DFT results

Calculations on orthorhombic Y3Os8B6 (space group Fmmm) (r2SCAN-optimized geometry with lattice parameters a < b < c) with HSE06 + Boltzmann transport with a constant mean free path (remark: the same calculation in r2SCAN missed its lab check) yield an apparent Hall density at T = 295 K based on the magnitude of the average R_H of 2.40 ×10²² cm⁻³ and a μ_H(295 K) per nm of mean free path of 1.44 cm2/V·s. Calculations on CrB-type SrGe (space group Cmcm) (r2SCAN structure, axes c < a < b) with HSE06 + Boltzmann transport with a constant mean free path (remark: the same calculation in r2SCAN missed its lab check; so anisotropic that a polycrystal's value can lie far from the mean) yield an apparent Hall density at T = 295 K based on the magnitude of the average R_H of 0.621 ×10²² cm⁻³ and a μ_H(295 K) per nm of mean free path of 2.31 cm2/V·s. With PBEsol + Boltzmann transport with a constant mean free path, we obtain for La5Pb3As (space group P63/mcm) (r2SCAN structure) (remark: the same calculation in r2SCAN missed its lab check; its Fermi surface is small, so slight doping could change this greatly; the mean Hall coefficient's sign depends on the scattering that is assumed) an apparent Hall density at T = 295 K based on the magnitude of the average R_H of 0.0805 ×10²² cm⁻³ and a μ_H(295 K) per nm of mean free path of 4.38 cm2/V·s. Calculations on orthorhombic LuNiGe (space group Pnma) (r2SCAN-relaxed structure, b < a < c) with HSE06 + Boltzmann transport with a constant mean free path (remark: the same calculation in r2SCAN missed its lab check; so anisotropic that a polycrystal's value can lie far from the mean) yield an apparent Hall density at T = 295 K based on the magnitude of the average R_H of 2.51 ×10²² cm⁻³ and a μ_H(295 K) per nm of mean free path of 1.58 cm2/V·s. Calculations on hexagonal Ni2Ga (space group P6_3/mmc) (structure optimized with r2SCAN) with LAK + Boltzmann transport with a constant mean free path (remark: the same calculation in r2SCAN missed its lab check; the lattice has imaginary phonons at 295 K in one or more functionals; so anisotropic that a polycrystal's value can lie far from the mean) yield an apparent Hall density at T = 295 K based on the magnitude of the average R_H of 18.9 ×10²² cm⁻³ and a μ_H(295 K) per nm of mean free path of 0.282 cm2/V·s. Calculations on cubic SrPdSi (space group P2_13) (structure optimized with r2SCAN) with PBEsol + Boltzmann transport with a constant mean free path (remark: the same calculation in r2SCAN missed its lab check) yield an apparent Hall density at T = 295 K based on the magnitude of the average R_H of 0.550 ×10²² cm⁻³ and a μ_H(295 K) per nm of mean free path of 2.75 cm2/V·s. With PBEsol + Boltzmann transport with a constant mean free path, we obtain for cubic PdAl2 (space group Fm-3m) (structure optimized with r2SCAN) (remark: the same calculation in r2SCAN missed its lab check) an apparent Hall density at T = 295 K based on the magnitude of the average R_H of 11.9 ×10²² cm⁻³ and a μ_H(295 K) per nm of mean free path of 0.667 cm2/V·s. With LAK + Boltzmann transport with a constant mean free path, we obtain for V3PN (space group Cmcm) (r2SCAN structure, axes a < c < b) (remark: the same calculation in r2SCAN missed its lab check) an apparent Hall density at T = 295 K based on the magnitude of the average R_H of 3.29 ×10²² cm⁻³ and a μ_H(295 K) per nm of mean free path of 1.58 cm2/V·s. Calculations on tetragonal La3V2N6 (space group I4/mmm) (structure optimized with r2SCAN) with r²SCAN+SOC + Boltzmann transport with a constant mean free path (remark: the same calculation in r2SCAN missed its lab check; so anisotropic that a polycrystal's value can lie far from the mean) yield an apparent Hall density at T = 295 K based on the magnitude of the average R_H of 0.397 ×10²² cm⁻³ and a μ_H(295 K) per nm of mean free path of 4.98 cm2/V·s. Calculations on PtHg4 (space group Im-3m) (r2SCAN structure) with r²SCAN+SOC + Boltzmann transport with a constant mean free path (remark: the same calculation in r2SCAN missed its lab check) yield an apparent Hall density at T = 295 K based on the magnitude of the average R_H of 0.230 ×10²² cm⁻³ and a μ_H(295 K) per nm of mean free path of 6.67 cm2/V·s. With r²SCAN + Boltzmann transport with a constant mean free path, we obtain for hexagonal ZrIrSn (space group P-62c) (structure optimized with r2SCAN) (remark: this method missed its lab check; so anisotropic that a polycrystal's value can lie far from the mean) an apparent Hall density at T = 295 K based on the magnitude of the average R_H of 0.493 ×10²² cm⁻³ and a μ_H(295 K) per nm of mean free path of 3.35 cm2/V·s. With PBEsol + Boltzmann transport with a constant mean free path, we obtain for hexagonal Hf5Ir3 (space group P6_3/mcm) (structure optimized with r2SCAN) (remark: the same calculation in r2SCAN missed its lab check; so anisotropic that a polycrystal's value can lie far from the mean) an apparent Hall density at T = 295 K based on the magnitude of the average R_H of 2.60 ×10²² cm⁻³ and a μ_H(295 K) per nm of mean free path of 1.26 cm2/V·s. Calculations on θ-Ni2Si (structure optimized with r2SCAN) with r²SCAN + Boltzmann transport with a constant mean free path (remark: this method missed its lab check; the lattice has imaginary phonons at 295 K in one or more functionals) yield an apparent Hall density at T = 295 K based on the magnitude of the average R_H of 8.98 ×10²² cm⁻³ and a μ_H(295 K) per nm of mean free path of 0.857 cm2/V·s. With r²SCAN+SOC + Boltzmann transport with a constant mean free path, we obtain for orthorhombic LaPd (space group Cmcm) (r²SCAN geometry, a < c < b setting) (remark: the same calculation in r2SCAN missed its lab check) an apparent Hall density at T = 295 K based on the magnitude of the average R_H of 8.82 ×10²² cm⁻³ and a μ_H(295 K) per nm of mean free path of 0.572 cm2/V·s. Calculations on SrNiSi3 (space group I4mm) (r2SCAN structure) with LAK + Boltzmann transport with a constant mean free path (remark: the same calculation in r2SCAN missed its lab check) yield an apparent Hall density at T = 295 K based on the magnitude of the average R_H of 6.23 ×10²² cm⁻³ and a μ_H(295 K) per nm of mean free path of 0.642 cm2/V·s. Calculations on Lu2MgGe2 (space group P4/mbm) (r2SCAN structure) with r²SCAN+SOC + Boltzmann transport with a constant mean free path (remark: the same calculation in r2SCAN missed its lab check) yield an apparent Hall density at T = 295 K based on the magnitude of the average R_H of 1.62 ×10²² cm⁻³ and a μ_H(295 K) per nm of mean free path of 1.18 cm2/V·s.